monoclinic SnF<sub>4</sub> (C2/c, No. 15)
functional: DFT-PBE
magnetic moment: 0.00 μB per atom

monoclinic Cs<sub>2</sub>KOF (C2/m, No. 12)
functional: DFT (r2SCAN)
magnetic moment: 0.00 μB per atom

orthorhombic CsY<sub>2</sub>CuTe<sub>4</sub> (Cmcm, No. 63)
functional: DFT (r2SCAN)
magnetic moment: 0.00 μB per atom

orthorhombic Cs<sub>3</sub>LuAl<sub>2</sub>O<sub>6</sub> (Fdd2, No. 43)
functional: hybrid DFT (HSE06)
magnetic moment: 0.00 μB per atom

tetragonal ThCo<sub>2</sub>Si<sub>2</sub> (I4/mmm, No. 139)
functional: DFT (r2SCAN)
magnetic moment: 0.29 μB per atom

cubic KLuSe<sub>2</sub> (Fd-3m, No. 227)
functional: DFT (r2SCAN)
magnetic moment: 0.00 μB per atom

Br2S2TcZr (Imm2)
functional: DFT (r2SCAN)
magnetic moment: 0.00 μB per atom

tetragonal CsCoO<sub>2</sub> (I-42d, No. 122)
functional: r²SCAN+U+rVV10
magnetic moment: 0.00 μB per atom